Computed values

With DFT-HSE06, we obtain for polar Pca2₁ ZrO2 with cation-site fractions of 3.12% La and 3.12% Ta (fully relaxed, one Zr30LaTaO64 special quasirandom structure (SQS), single-domain, x_1 along the long axis and x_3 along P, with P referenced to fluorite) (remark: not checked against measurements) a C11 of 323 GPa, a C22 of 394 GPa, a C33 of 383 GPa, a C23 of 130 GPa, a C13 of 93 GPa and a C12 of 126 GPa.
With DFT (LDA), we obtain for polar Pca2₁ HfO2 with cation-site fractions of 12.5% Ga and 12.5% Nb (fully relaxed, one Hf24Ga4Nb4O64 special quasirandom structure (SQS), single-domain, x_1 along the long axis and x_3 along P, with P referenced to fluorite) (remark: not checked against measurements) a C11 of 325 GPa, a C22 of 375 GPa, a C33 of 389 GPa, a C23 of 132 GPa, a C13 of 97 GPa and a C12 of 120 GPa.
With DFT-r2SCAN, we obtain for wurtzite-type GaN with boron substituted on 16.7% of the cation sites ((0001) film, -1% epitaxial strain, one Ga40B8N48 SQS supercell, single-domain state) (remark: not checked against measurements) a C11 of 425 GPa, a C12 of 156 GPa, a C13 of 103 GPa, a C33 of 421 GPa and a C44 of 108 GPa.
With r2SCAN+rVV10, we obtain for polar orthorhombic (Pca21) Hf0.5Zr0.5O2 with Al on 6.25% of the cation sites, Gd on 6.25% of the cation sites and compensating vacancies on 3.12% of the O sites (stress-free, one quasi-random Hf14Zr14Al2Gd2O62 cell, single domain, axis 1 the long one and 3 along the polarization as counted from fluorite) (remark: not checked against measurements) a C11 of 319 GPa, a C22 of 381 GPa, a C33 of 362 GPa, a C23 of 130 GPa, a C13 of 122 GPa and a C12 of 148 GPa.
Calculations on wurtzite-type ZnO with magnesium substituted on 66.7% of the cation sites ((0001) film, -1% epitaxial strain, one Mg32Zn16O48 SQS supercell, single-domain state) with r2SCAN+rVV10 (remark: not checked against measurements) yield a C11 of 210 GPa, a C12 of 119 GPa, a C13 of 104 GPa, a C33 of 191 GPa and a C44 of 47 GPa.
Calculations on wurtzite GaN with 4.17% of the anions replaced by P (fully relaxed Ga48P2N46 supercell, single-domain) with r2SCAN+rVV10 (remark: not checked against measurements) yield a C11 of 349 GPa, a C12 of 131 GPa, a C13 of 94 GPa, a C33 of 389 GPa and a C44 of 93 GPa.
Calculations on wurtzite-type GaN with lithium substituted on 12.5% and tantalum on 12.5% of the cation sites (cell and ions relaxed to zero stress, one Ga36Li6Ta6N48 SQS cell, single ferroelectric domain) with r2SCAN+rVV10 (remark: not checked against measurements) yield a C11 of 280 GPa, a C12 of 129 GPa, a C13 of 91 GPa, a C33 of 228 GPa and a C44 of 81 GPa.
Calculations on cation-substituted wurtzite AlN with 25 Mg and 25 Hf atoms per 100 cation sites and all dopants in every other cation layer perpendicular to the c axis (fully relaxed Al24Mg12Hf12N48 supercell, single-domain) with DFT-HSE06 (remark: not checked against measurements) yield a C11 of 275 GPa, a C12 of 120 GPa, a C13 of 118 GPa, a C33 of 191 GPa and a C44 of 80 GPa.
Calculations on wurtzite-type GaN with indium substituted on 33.3% of the cation sites ((0001) film, +2% epitaxial strain, one Ga32In16N48 SQS supercell, single-domain state) with DFT-PBEsol (remark: not checked against measurements) yield a C11 of 261 GPa, a C12 of 95 GPa, a C13 of 86 GPa, a C33 of 276 GPa and a C44 of 76 GPa.
Calculations on wurtzite Al0.75Sc0.25N with Si on 6.25% of the cation sites and compensating vacancies on 2.08% of the cation sites ((0001) film at 0% biaxial strain, one quasi-random Al32Sc12Si3N48 cell, single domain) with DFT (LDA) (remark: not checked against measurements) yield a C11 of 318 GPa, a C12 of 150 GPa, a C13 of 124 GPa, a C33 of 222 GPa and a C44 of 97 GPa.
With DFT (LDA), we obtain for polar Pca2₁ ZrO2 with cation-site fractions of 12.5% Al and 12.5% Ta (fully relaxed, one Zr24Al4Ta4O64 special quasirandom structure (SQS), single-domain, x_1 along the long axis and x_3 along P, with P referenced to fluorite) (remark: not checked against measurements) a C11 of 318 GPa, a C22 of 363 GPa, a C33 of 364 GPa, a C23 of 126 GPa, a C13 of 90 GPa and a C12 of 122 GPa.
Calculations on polar o-ZrO2 with 9.38% of the cations replaced by Be and 4.69% of the O sites left vacant as compensation (fully relaxed, one Zr29Be3O61 special quasirandom structure (SQS), single-domain, x_1 along the long axis and x_3 along P, with P referenced to fluorite) with r2SCAN+rVV10 (remark: not checked against measurements; a more distorted form of the stress-free polar phase is lower) yield a C11 of 330 GPa, a C22 of 345 GPa, a C33 of 344 GPa, a C23 of 116 GPa, a C13 of 116 GPa and a C12 of 134 GPa.
Calculations on polar o-Hf0.5Zr0.5O2 with 6.25% of the cations replaced by La and 1.56% of the O sites left vacant as compensation ((111) film, +2% biaxial strain, Hf15Zr15La2O63 SQS cell, single domain, axis 1 = long axis, axis 3 ∥ P (fluorite reference)) with DFT-r2SCAN (remark: not checked against measurements) yield a C11 of 231 GPa, a C22 of 336 GPa, a C33 of 346 GPa, a C23 of 103 GPa, a C13 of 60 GPa and a C12 of 75 GPa.
With DFT-PBEsol, we obtain for wurtzite AlN with Hf on 6.25% of the cation sites and compensating vacancies on 2.08% of the cation sites ((0001) film at -2% biaxial strain, one quasi-random Al44Hf3N48 cell, single domain) (remark: not checked against measurements) a C11 of 372 GPa, a C12 of 161 GPa, a C13 of 112 GPa, a C33 of 355 GPa and a C44 of 91 GPa.
With r2SCAN+rVV10, we obtain for wurtzite-type AlN with zinc substituted on 8.33% and hafnium on 8.33% of the cation sites ((0001) film, +1% epitaxial strain, one Al40Zn4Hf4N48 SQS supercell, single-domain state) (remark: not checked against measurements) a C11 of 348 GPa, a C12 of 132 GPa, a C13 of 115 GPa, a C33 of 296 GPa and a C44 of 112 GPa.
With DFT-PBEsol, we obtain for polar orthorhombic (Pca21) Hf0.5Zr0.5O2 with Mg on 3.12% of the cation sites and compensating vacancies on 1.56% of the O sites ((001) film at -2% biaxial strain, one quasi-random Zr16Hf15MgO63 cell, single domain, axis 1 the long one and 3 along the polarization as counted from fluorite) (remark: not checked against measurements) a C11 of 422 GPa, a C22 of 384 GPa, a C33 of 406 GPa, a C23 of 148 GPa, a C13 of 138 GPa and a C12 of 192 GPa.
With DFT-r2SCAN, we obtain for polar orthorhombic ZrO2 containing Ge on 12.5% of the cation sites in a planar arrangement, adjacent cation planes normal to the a axis being filled in turn (unstressed Zr28Ge4O64 supercell, single-domain, long axis labelled 1, positive 3 along the polarization relative to the fluorite parent phase) (remark: not checked against measurements) a C11 of 313 GPa, a C22 of 363 GPa, a C33 of 369 GPa, a C23 of 131 GPa, a C13 of 98 GPa and a C12 of 130 GPa.
Calculations on wurtzite-type AlN with boron substituted on 16.7% and lutetium on 16.7% of the cation sites (cell and ions relaxed to zero stress, one Al32B8Lu8N48 SQS cell, single ferroelectric domain) with DFT (LDA) (remark: not checked against measurements) yield a C11 of 301 GPa, a C12 of 139 GPa, a C13 of 124 GPa, a C33 of 287 GPa and a C44 of 103 GPa.
Calculations on polar o-ZrO2 with 12.5% of the cations replaced by Bi and 3.12% of the O sites left vacant as compensation (fully relaxed, one Zr28Bi4O62 special quasirandom structure (SQS), single-domain, x_1 along the long axis and x_3 along P, with P referenced to fluorite) with DFT-PBEsol (remark: not checked against measurements) yield a C11 of 272 GPa, a C22 of 298 GPa, a C33 of 301 GPa, a C23 of 103 GPa, a C13 of 88 GPa and a C12 of 110 GPa.
Calculations on wurtzite AlN with Zn on 16.7% of the cation sites and Si on 16.7% of the cation sites ((0001) film at +1% biaxial strain, one quasi-random Al32Zn8Si8N48 cell, single domain) with DFT-PBEsol (remark: not checked against measurements) yield a C11 of 343 GPa, a C12 of 119 GPa, a C13 of 103 GPa, a C33 of 337 GPa and a C44 of 103 GPa.
Calculations on polar Pca2₁ HfO2 with cation-site fractions of 6.25% La and 3.12% Mo (fully relaxed, one Hf29La2MoO64 special quasirandom structure (SQS), single-domain, x_1 along the long axis and x_3 along P, with P referenced to fluorite) with DFT-PBEsol (remark: not checked against measurements) yield a C11 of 329 GPa, a C22 of 370 GPa, a C33 of 361 GPa, a C23 of 126 GPa, a C13 of 104 GPa and a C12 of 133 GPa.
With r2SCAN+rVV10, we obtain for yttrium- and germanium-doped Pca2_1 ZrO2 with the two dopants on 6.25% and 3.12% of the cation sites respectively and 1.56% of the O sites vacant for charge compensation (fully relaxed, one Zr29Y2GeO63 special quasirandom structure (SQS), single-domain, x_1 along the long axis and x_3 along P, with P referenced to fluorite) (remark: not checked against measurements) a C11 of 326 GPa, a C22 of 378 GPa, a C33 of 378 GPa, a C23 of 127 GPa, a C13 of 107 GPa and a C12 of 134 GPa.
Calculations on wurtzite GaN with Ca on 4.17% of the cation sites and Si on 4.17% of the cation sites (stress-free, one quasi-random Ga44Ca2Si2N48 cell, single domain) with DFT-r2SCAN (remark: not checked against measurements) yield a C11 of 341 GPa, a C12 of 129 GPa, a C13 of 99 GPa, a C33 of 372 GPa and a C44 of 92 GPa.
Calculations on wurtzite-type AlN with scandium substituted on 27.1% of the cation sites ((0001) film, 0% epitaxial strain, one Al35Sc13N48 SQS supercell, single-domain state) with DFT-r2SCAN (remark: not checked against measurements) yield a C11 of 326 GPa, a C12 of 145 GPa, a C13 of 129 GPa, a C33 of 244 GPa and a C44 of 104 GPa.